Q: What does rev-vdW-DF2 give for 2% biaxially compressed free-standing ML 2H-WS2 containing one C_S defect (remark: not checked against measurements)?
A: The formation energy when neutral (from graphite and α-S) is 3.66 eV.

Task: estimate the r2SCAN+rVV10 result for Ta on S's site in free-standing monolayer 2H-MoS2 (remark: not checked against measurements).
Answer: defect formation energy (DFE) at q = 0 vs. Ta(bcc) and S(α) 4.97 eV

Q: What does r2SCAN+rVV10 give for Mo-site Co paired with a neighbouring Se vacancy in free-standing ML 2H-MoSe2 (remark: a lower bound, as the guest's own compounds aren't counted; not checked against measurements)?
A: The defect formation energy in the neutral charge state, Mo-rich limit, hcp Co reference is 3.71 eV and the defect formation energy in the neutral charge state, Se-rich limit, hcp Co reference is 2.69 eV.

Task: estimate the DFT-HSE06 result for As_Se defect in a free-standing GaSe monolayer (remark: a lower bound, as the guest's own compounds aren't counted; not checked against measurements).
Answer: E_f(q = 0), Ga-rich, μ_As = μ(solid As) 0.43 eV and E_f(q = 0), Se-rich, μ_As = μ(solid As) 1.85 eV

Q: What does DFT-HSE06 give for OH on S's site in free-standing monolayer SnS (puckered) (remark: not checked against measurements)?
A: The formation energy when neutral (from O2 gas, H2 gas and α-S) is -0.54 eV.

Q: What does DFT-HSE06 give for Co substitutional at the Zr site of freestanding single-layer 1T-ZrS2 (remark: a hybrid suits the metal reservoir poorly; a lower bound, as the guest's own compounds aren't counted; not checked against measurements)?
A: The defect formation energy in the neutral charge state, Zr-rich limit, hcp Co reference is 5.42 eV and the defect formation energy in the neutral charge state, S-rich limit, hcp Co reference is 0.13 eV.

Task: estimate the DFT-HSE06 result for Si on Se's site in free-standing monolayer 1T-HfSe2 (remark: not checked against measurements).
Answer: formation energy when neutral (from diamond-structure Si and solid Se) 4.69 eV

Task: estimate the r2SCAN+rVV10 result for monolayer penta-PdSe2 (free-standing) containing Sb_Se (remark: a lower bound, as the guest's own compounds aren't counted; not checked against measurements).
Answer: E_f(q = 0), Se-rich, μ_Sb = μ(solid Sb) 0.85 eV and E_f(q = 0), Pd-rich, μ_Sb = μ(solid Sb) 0.59 eV

Task: estimate the rev-vdW-DF2 result for substrate-free 1L-MoSi2N4 with one adsorbed Mo atom (remark: not checked against measurements).
Answer: E_f(q = 0), μ_Mo = μ(bcc Mo) 6.49 eV

Task: estimate the rev-vdW-DF2 result for S on Sb's site in free-standing monolayer antimonene (buckled honeycomb) (remark: not checked against measurements).
Answer: E_form (neutral) w.r.t. α-S and solid Sb 0.33 eV and E_f(q = 0) with μ_Sb from the pristine monolayer and other chemical potentials from the elements 0.53 eV

Task: estimate the r2SCAN+rVV10 result for Zr on B's site in free-standing monolayer h-BN (remark: depends on the cell's size; not checked against measurements).
Answer: E_f(q=0) relative to hcp Zr and α-B 4.08 eV

Q: What does DFT-HSE06 give for substitutional molybdenum on the tungsten sublattice of an unsupported 2H-WSe2 monolayer at 4% tensile biaxial strain (remark: a lower bound, as the guest's own compounds aren't counted; not checked against measurements)?
A: The E_form of the neutral defect, W-rich, Mo reference: bcc bulk is -0.39 eV and the E_form of the neutral defect, Se-rich, Mo reference: bcc bulk is -2.19 eV.

Task: estimate the DFT-HSE06 result for an adatom of In on free-standing monolayer 1T-ZrSe2 (remark: depends on the cell's size; not checked against measurements).
Answer: energy of formation when neutral, from solid indium 0.21 eV

Task: estimate the r2SCAN+rVV10 result for Fe substitutional at the Pt site of freestanding single-layer 1T-PtS2 (remark: a lower bound, as the guest's own compounds aren't counted; not checked against measurements).
Answer: E_form of the neutral defect, Pt-rich, Fe reference: bcc bulk 0.53 eV and E_form of the neutral defect, S-rich, Fe reference: bcc bulk -0.57 eV

Q: What does DFT-HSE06 give for an adatom of N on free-standing monolayer ZrNCl (β) (remark: the same atoms are lower as another defect; not checked against measurements)?
A: The E^f[D^0] with N2(g) as the reservoir is 5.12 eV.

Task: estimate the rev-vdW-DF2 result for a single Ni atom adsorbed on the Se side of free-standing 2H Janus MoSSe monolayer (remark: not checked against measurements).
Answer: E^f[D^0] with fcc Ni as the Ni reservoir 1.96 eV

Q: What does r2SCAN+rVV10 give for OH on S's site in free-standing monolayer GeS (puckered) (remark: a lower bound, as the guest's own compounds aren't counted; not checked against measurements)?
A: The E_f(q=0) under Ge-rich conditions with O and H from O2 and H2 gas, respectively is -1.08 eV and the E_f(q=0) under S-rich conditions with O and H from O2 and H2 gas, respectively is -0.76 eV.

Task: estimate the DFT-HSE06 result for Mn interstitial impurity inside a free-standing trigonal-prismatic (2H) MoTe2 monolayer (remark: a hybrid suits the metal reservoir poorly; not checked against measurements).
Answer: formation energy in the 0 charge state from α-Mn 1.18 eV

Task: estimate the rev-vdW-DF2 result for Sc on Hf's site in free-standing monolayer 1T-HfS2 (remark: depends on the cell's size; a lower bound, as the guest's own compounds aren't counted; not checked against measurements).
Answer: defect formation energy in the neutral charge state, Hf-rich limit, hcp Sc reference 0.45 eV and defect formation energy in the neutral charge state, S-rich limit, hcp Sc reference -4.26 eV